Calculated properties

DFT-PBE run on Ag2BC2 in No. 139 finished: ΔE_f = 1.16 eV per atom
PET-OMat-S (machine-learned potential) run on Fe2CoPt5Ni2 in No. 99 finished: mean atomic volume = 13.6 Å³/atom